Simulation summary

Task: estimate the transition-state theory on rev-vdW-DF2//r2SCAN+rVV10 result for the reaction PH3(g) → PH2* + H* (dissociative adsorption; PH2 goes to the Si atom and H to the Ge atom) at two bonded surface atoms (bare Si and bare Ge) on H-terminated Si(110) except at the reaction site (surface cell area 1.25 nm²) (remark: r2SCAN+rVV10 missed its lab check on barriers).
Answer: log10 of the rate constant in s⁻¹ from the adsorbed state at 800 °C 9.7 and log10 of the rate constant in s⁻¹ from the adsorbed state at 1000 °C 10.2

Q: What does ωB97M-V//r2SCAN+rVV10 give for MoO2Cl2 adsorbed on OH-terminated amorphous HfO2 (6.7 OH nm⁻²) (molecular adsorption, coverage 0.84 nm⁻²) (remark: not checked against measurements; one small patch, and a learned potential made the glass)?
A: The ΔE_ads (negative means binding) is -1.87 eV.

Q: What does r2SCAN on r2SCAN+rVV10 geometries give for a surface Cu atom (bonded to 9 Cu, and to O of the adsorbate; 0.1 Å above the adsorbate-free surface's top heavy atom) beside reacted SOCl2 (split into OS (on Cu) and 2 × Cl (on Cu)) on bare Cu(111) (coverage 1.14 per nm²) (remark: other products may be lower)?
A: The Cu Bader charge (ground state) is 0.24 e and the atoms-in-molecules (AIM) charge on Cu with the core vacancy present and its charge counted is 0.73 e.

Q: What does CCSD(T)//ωB97X-D3(BJ) give for the gas-phase ion-pair formation e⁻ + AlMe3(PH3) → AlMe3⁻ + PH3⁺ + e⁻ (remark: not checked against measurements)?
A: The thermochemical threshold E_th(0 K) is 10.25 eV.

Q: What does r2SCAN meta-GGA give for wz-ZnO with Mg on 50% of all cation sites, added plane by plane to adjacent (0001) layers (unstrained Zn24Mg24O48 supercell) (remark: not checked against measurements)?
A: The piezoelectric coupling coefficient k_t^2 is 15.7 %.

Q: What does DFT (PBEsol) give for interstitial H atom at the (211) twin interface of MoSi2 (C11b) (one segregated atom for every 0.85 nm² of boundary) (remark: not checked against measurements)?
A: The segregation energy of the most favorable segregation site, with respect to an interstitial site in bulk MoSi2 (negative for binding) is -0.78 eV.

Task: estimate the LAK + Boltzmann transport with a constant mean free path result for LiIrIn2 (space group Fm-3m, No. 225) (r²SCAN geometry) (remark: the same calculation in r2SCAN missed its lab check).
Answer: Hall carrier density at 295 K from the absolute value of the average Hall coefficient 8.82 ×10²² cm⁻³ and μ_H(295 K) per nm of mean free path 0.723 cm2/V·s

Q: What does HSE06 hybrid DFT give for N on O's site next to a vacancy of Zn in wurtzite ZnO (space group P63mc) (charge -2, spin 1/2, about Cs symmetry, nucleus: N with 3 Zn at 1.90 to 1.91 Å, part of the defect and with the most spin)?
A: The a_iso(¹⁴N) is 35.6 MHz, the dipolar hyperfine coupling T of ¹⁴N (A∥ = A_iso + 2T) is 39.2 MHz, the ¹⁴N quadrupole coupling constant e²qQ/h is 4.95 MHz, the η_EFG is 0.02, the Voronoi atomic spin population ρ is 0.901 electrons and the s-projected spin magnetization within the atom's PAW sphere is 0.024 electrons.

Task: estimate the ωB97X-D3(BJ) result for the reactant complex of the gas-phase ligand exchange Ru(C2H5)Cp(CO)2 + AlCl3 → RuCpCl(CO)2 + Al(C2H5)Cl2 (singlet).
Answer: r_Ru–C (bond cleaved in the reaction) 2.14 Å, Mayer bond order of the Ru–C bond broken in the reaction 0.92, r_Al–Cl (bond cleaved in the reaction) 2.10 Å, Mayer bond order of the Al–Cl bond broken in the reaction 1.15, Ru-Cl internuclear distance for the bond formed in going from reactants to products 4.57 Å and bond order (Mayer) of the Ru–Cl bond formed on going from reactants to products 0.00

Q: What does transition-state theory on HSE06-D3(BJ)//r2SCAN+rVV10 give for the reaction N-H* + Ru(EtCp)2 → N-Ru(EtCp)* + EtCpH (Ru(EtCp)2 = bis(ethylcyclopentadienyl)ruthenium) at a full inhibitor layer of trichloro(propyl)silane (bound by Si(nPr)Cl3 + H* → SiC3H7Cl2* + HCl; 2.6 per nm²), less one molecule per cell, on amorphous Si3N4 with 4.3 NH2 and 4.3 NH per nm² (1.16 nm² cell, gas at 10 Pa) (remark: not checked against measurements; its edge-sharing tetrahedra may be unusually reactive; one patch of a glass that a learned potential made; the slab has a lower form; with estimated vibrations)?
A: The Arrhenius activation energy for reaction from the adsorbed state (250 °C) is 3.73 eV, the common logarithm of the forward reaction rate coefficient (per second, from the adsorbed state) at 250 °C is -23.0, the lg(k_rev/s⁻¹), T = 250 °C is 6.3 and the log10 of the reaction probability at 250 °C is -34.6.

Q: What does HSE06-D3(BJ)//r2SCAN+rVV10 with a ωB97M-V cluster correction give for the etch step (*Si)2SiBr2 + Br(g) → (*Si)SiBr3 + *Si• (Br• breaking the Si-Si back bond; once the site has reacted with 1 HBr) on Si(111), with one H on each top Si atom (1.15 nm² cell) (remark: not checked against measurements; the path was followed in a higher electronic state; without the halogen atom's spin-orbit coupling)?
A: The reaction energy with the separated reactants as the zero of energy is -0.93 eV.

Task: estimate the LAK on r2SCAN geometries result for an O atom (bonded to 1 Ga and 3 Zn at 1.85 to 2.13 Å) in InGaZnO4 (amorphous) (defect-free, melt-quenched sample 6) (remark: such values missed their lab check; a learned potential made the glass).
Answer: ¹⁷O C_Q -2.56 MHz

Task: estimate the HISS result for a vacant O site near the boundary between HfO2/SiO2 and a Si0.75Ge0.25(001) layer constrained to the in-plane Si lattice constant (2.2 Å into the amorphous SiO2 from interface 1, the upper (001) face of Si0.75Ge0.25 against SiO2, at a site bonded to 2 Si, Fermi level at the VBM of Si0.75Ge0.25, against O2 molecules) (remark: one site in one model; not checked against measurements).
Answer: formation energy for a defect charge of 0 5.91 eV

Task: estimate the transition-state theory on PBE0-D3(BJ) result for the gas-phase reaction Sb(NMe2)3 → SbH(NMe2)2 + MeN=CH2 (remark: not checked against measurements).
Answer: log10 of the high-pressure-limit rate constant in s⁻¹ at 200 °C -11.8, log10 of the high-pressure-limit rate constant in s⁻¹ at 300 °C -7.4 and log10 of the high-pressure-limit rate constant in s⁻¹ at 400 °C -4.3

Task: estimate the r2SCAN meta-GGA result for a hydrogen interstitial paired with a substitutional oxygen impurity at the fluorine site in fluorite CaF2 (defect charge 0, point group C3v).
Answer: d(H–O) at the defect 0.963 Å, H···F distance from the defect H atom to the nearest acceptor it points toward 2.307 Å and total spin magnetic moment 0 Bohr magnetons

Task: estimate the RPBE on rescaled rev-vdW-DF2 geometries result for substitutional Rh at the Cu site 3.5 Å below the Al-terminated θ-CuAl2(001) surface (remark: the same calculation in rev-vdW-DF2 missed its lab check on pure metals).
Answer: energy to replace one copper atom with rhodium using the elemental solids as reservoirs -1.76 eV

Task: estimate the r2SCAN meta-GGA result for Pca2₁ ZrO2 with Lu on 12.5% and Nb on 12.5% of the cation sites (unstressed, a single quasi-random Zr24Lu4Nb4O64 supercell, uniform P reversal in which polar and spacer layers trade places) (remark: the same calculation in r2SCAN+rVV10 missed its lab check; another path to the same state is lower; real films switch at far lower fields).
Answer: homogeneous-switching coercive field from the path's steepest slope, forward 9.3 MV/cm and backward intrinsic coercive field (maximum-slope estimate from the switching path) 10.2 MV/cm

Q: What does r2SCAN-D4//ωB97X-D3(BJ) give for the gas-phase dissociative electron attachment e⁻ + InMe2Ph → InMe2 + Ph⁻ (remark: not checked against measurements)?
A: The thermochemical threshold E_th(0 K) is 2.01 eV.

Task: estimate the HSE06 on r2SCAN geometries result for an In atom (neighbours O at 2.08, 2.15, 2.21, 2.21 and 2.26 Å; nearest metal Zn at 3.33 Å; 5.16 Å from the defect) at an O vacancy (charge +1; the missing O was bonded to 2 In, 1 Ga and 1 Zn; nearest metals Ga at 2.0 Å, Zn at 2.5 Å, In at 2.7 Å, In at 3.1 Å and In at 3.6 Å) in amorphous phase of In-Ga-Zn-O with 3:2:1 cation stoichiometry (remark: not checked against measurements; a learned potential made the glass; it may ionize in a larger cell; this method's Ga and In couplings were 30 to 70% too small in two measured radicals; the isotropic part lacks core polarization; this form is never the stable one in HSE06).
Answer: isotropic hyperfine constant A_iso of ¹¹⁵In 315 MHz, principal hyperfine parameter A_ii of ¹¹⁵In (smallest in magnitude) 310 MHz, ¹¹⁵In HFCC (intermediate-magnitude principal component) 310 MHz and ¹¹⁵In hyperfine interaction along the principal axis of strongest coupling 325 MHz

Q: What does B2GP-PLYP-D3(BJ)//ωB97X-D3(BJ) give for gaseous Bi(vinyl) (name: vinylbismuth) (remark: not checked against measurements)?
A: The vertical IE is 7.39 eV, the ionization energy (adiabatic) is 7.38 eV, the vertical EA is 1.07 eV, the adiabatic EA is 1.14 eV and the anion vertical electron detachment energy (VEDE) is 1.13 eV.

Q: What does r2SCAN+rVV10 on rescaled rev-vdW-DF2 geometries give for one N atom filling a single Ni vacancy 1.4 Å beneath the Al-terminated (100) facet of NiAl (N does not stay on-site when relaxed) (remark: the same calculation in rev-vdW-DF2 missed its lab check on pure metals; the clean slab may be magnetic)?
A: The E_f(N_Ni) vs. NH3(g) − 3/2 H2(g) and FM solid Ni is -0.30 eV.

Q: What does DFT (PBEsol) give for Cu migration by the vacancy mechanism in rock-salt TiN (space group Fm-3m) (path: the lowest for long-range travel, on Ti's site, paired with a vacancy of Ti) (remark: not checked against measurements)?
A: The migration energy ΔE_m is 3.01 eV.

Q: What does B2GP-PLYP-D3(BJ)//ωB97X-D3(BJ) give for the gas-phase dissociative ionization e⁻ + 4-CF3C6H4NH2 → C7H4F3⁺ (SMILES FC(F)(F)c1cc[c]cc1) + NH2 + 2 e⁻ (parent molecule: 4-(trifluoromethyl)aniline) (remark: this method's mean absolute error is over its lab check's limit)?
A: The thermochemical threshold E_th(0 K) is 13.15 eV.

Q: What does DD-r2SCAN give for a substitutional yttrium impurity at the germanium site in rutile GeO2 (lowest-energy configuration for each charge state) (remark: not checked against measurements)?
A: The (1+/0) defect level above the top of the valence band is 0.76 eV, the ∂(ε(+1/0) − E_VBM)/∂P is -5 meV/GPa and the pressure coefficient of the (+1/0) transition level relative to the conduction band, as depth below the CBM is 58 meV/GPa.

Q: What does r2SCAN molecular dynamics give for one impact of a neutral 25 eV Ar atom on a-SiO2 with 1.4 free OH/nm² (incident along the normal, aimed at a point 0.1 Å from the highest Si atom, on a line that passes 1.28 Å from O at the top and 1.96 Å from H 0.1 Å above the top, slab at 0 K, depths below the host's highest atom, negative above it) (remark: one trajectory, not a mean; a learned potential made the glass)?
A: The instantaneous depth of the bombarding particle 65.8 fs into the trajectory is -1.10 Å, the instantaneous depth of the bombarding particle 80.8 fs into the trajectory is -1.59 Å and the instantaneous depth of the bombarding particle 95.8 fs into the trajectory is -2.08 Å.

Q: What does r2SCAN with semicore states give for an O atom (bonded to 3 Ga at 1.84 to 1.91 Å) (the lower in coupling of 2 such) in Ga2O3 (amorphous) (defect-free, melt-quenched sample 1) (remark: such values missed their lab check; a learned potential made the glass)?
A: The ¹⁷O C_Q is 4.58 MHz.

Q: What does PBE0-D3(BJ)//ωB97X-D3(BJ) give for gaseous SiHEt (name: ethylhydridosilicon) (remark: not checked against measurements)?
A: The vertical IE is 8.33 eV, the ionization energy (adiabatic) is 7.88 eV and the anion vertical electron detachment energy (VEDE) is 0.96 eV.

Task: estimate the harmonic transition-state theory on RPBE//rev-vdW-DF2 result for the dissociation step Ti(CH3)Cl3(a) → TiCl3(a) + CH3(a) on the Si-terminated C49-TiSi2(021) slab (bulk cell with a < c < b) (remark: DFT didn't follow the whole path; the reactant is unbound in this method, so this means little).
Answer: log10(k_1/s⁻¹), forward step, T = 200 °C 1.7, log10(k_1/s⁻¹), forward step, T = 300 °C 3.4 and log10(k_1/s⁻¹), forward step, T = 400 °C 4.7

Task: estimate the r2SCAN+rVV10//rev-vdW-DF2 result for Si3H8 adsorbate on PtSi(011) with Si termination, indexed with axes b < a < c (remark: the same calculation in rev-vdW-DF2 missed its lab check on binding energies).
Answer: harmonic Gibbs free energy of adsorption at 10 Pa and 200 °C 0.71 eV, harmonic Gibbs free energy of adsorption at 10 Pa and 300 °C 0.95 eV and harmonic Gibbs free energy of adsorption at 10 Pa and 400 °C 1.19 eV

Task: estimate the r2SCAN-D4//ωB97X-D3(BJ) result for the gas-phase dissociative ionization e⁻ + Zr(MeCp)2 → Zr(MeCp)⁺ + MeCp + 2 e⁻ (remark: not checked against measurements).
Answer: thermochemical threshold E_th(0 K) 9.87 eV

Q: What does HSE06 (partly with r2SCAN force constants) + T-matrix and Boltzmann transport give for a substitutional silver impurity in cubic diamond (C) (neutral defect with 3 unpaired electrons, concentration 1 × 10²⁰ cm⁻³) (remark: the same calculation in r2SCAN missed its lab check; leaves out scattering by the defect's spin or reorientation; from a small supercell, whose images affect the defect strongly)?
A: The mean phonon-defect scattering rate at 4 THz (force-constant perturbation only) is 0.33 ns⁻¹, the mean phonon-defect scattering rate at 6 THz (force-constant perturbation only) is 1.9 ns⁻¹, the mean phonon-defect scattering rate at 8 THz (force-constant perturbation only) is 7.9 ns⁻¹, the mean phonon-defect scattering rate at 12 THz (force-constant perturbation only) is 290 ns⁻¹, the mean phonon-defect scattering rate at 16 THz (force-constant perturbation only) is 120 ns⁻¹ and the mean phonon-defect scattering rate at 24 THz (force-constant perturbation only) is 100 ns⁻¹.

Q: What does LAK on r2SCAN geometries give for a Ga atom (bonded to 5 O; 3.84 Å from the defect) at an O vacancy holding one H (charge +1; as H on metal; the missing O was bonded to 1 Ga and 3 Zn; nearest metals Ga at 1.7 Å, Zn at 2.1 Å, Zn at 2.1 Å, Zn at 2.3 Å and Ga at 3.0 Å) in amorphous phase of In-Ga-Zn-O with 1:3:2 cation stoichiometry (remark: such values missed their lab check; a learned potential made the glass)?
A: The NQCC C_Q for Ga-71 is -19.3 MHz.